DFT results

With r2SCAN+rVV10, we obtain for Mo(NtBu)2(NMe2)2 adsorbed on hydroxylated monoclinic HfO2(-111), with 2.3 terminal OH and 2.3 bridging OH per nm² (non-dissociative adsorption, θ = 0.57 nm⁻²) a shortest adsorbate–surface N–Hf distance of 2.35 Å, a shortest adsorbate–surface Mo–O distance of 2.43 Å, a maximum change in Mo–N bond length upon adsorption of 0.206 Å, a maximum change in C–N bond length upon adsorption of 0.032 Å and a maximum change in C–H bond length upon adsorption of -0.017 Å.